DFT results

SiH3(NEt2) adsorbed on Ru(0001), with a full layer of H in fcc hollows, undissociated, 0.99 molecules/nm² by r2SCAN+rVV10 -> shortest Si-Ru bond length between adsorbate and surface 2.38 angstrom, shortest H-Ru bond length between adsorbate and surface 1.66 angstrom, maximum adsorption-induced Si–H bond length change 0.241 angstrom, maximum adsorption-induced Si–N bond length change 0.039 angstrom, maximum adsorption-induced C–N bond length change 0.016 angstrom